amorphous Ta0.6Si0.4O2.3 on GaN
functional: dielectric-dependent PBE0
remark: a learned potential made the glass
computed electronic band gap of the insulating layer: 6.379 eV

amorphous Al2Ge2O7 on 4H-SiC
functional: dielectric-dependent PBE0
remark: a learned potential made the glass
computed electronic band gap of the insulating layer: 6.790 eV

a-Si₂Ta₂O₉ on a Si₃Ge substrate
functional: dielectric-dependent PBE0
remark: a learned potential made the glass; this method failed its lab check
computed electronic band gap of the insulating layer: 6.758 eV

amorphous P1O2.14N0.24 on monolayer WS2
functional: dielectric-dependent PBE0
remark: a learned potential made the glass; this method failed its lab check
computed electronic band gap of the insulating layer: 8.677 eV

a-BeO on a 4H-SiC substrate
functional: dielectric-dependent PBE0
remark: a learned potential made the glass
computed electronic band gap of the insulating layer: 8.334 eV

a-Zn₀.₆La₀.₄O₁.₂ on a Si substrate
functional: dielectric-dependent PBE0
remark: a learned potential made the glass; this method failed its lab check
computed electronic band gap of the insulating layer: 4.307 eV

amorphous Ga0.8Al0.2O1.5 on monolayer MoTe2
functional: dielectric-dependent PBE0
remark: a learned potential made the glass; this method failed its lab check
computed electronic band gap of the insulating layer: 5.012 eV

a-Al₂O₃ on a 4H-SiC substrate
functional: dielectric-dependent PBE0
remark: a learned potential made the glass
computed electronic band gap of the insulating layer: 7.250 eV

amorphous Zr0.8Si0.2O1.71N0.19 on 4H-SiC
functional: dielectric-dependent PBE0
remark: a learned potential made the glass
computed electronic band gap of the insulating layer: 5.184 eV

amorphous B0.7Sr0.3O1.35 on GaN
functional: dielectric-dependent PBE0
remark: a learned potential made the glass
computed electronic band gap of the insulating layer: 7.929 eV

amorphous Al0.9Sr0.1O0.88N0.38 on GaN
functional: dielectric-dependent PBE0
remark: a learned potential made the glass
computed electronic band gap of the insulating layer: 5.076 eV

a-Sr₀.₈Hf₀.₂O₀.₇₃N₀.₃₁ on a SiGe substrate
functional: dielectric-dependent PBE0
remark: a learned potential made the glass; this method failed its lab check
computed electronic band gap of the insulating layer: 2.821 eV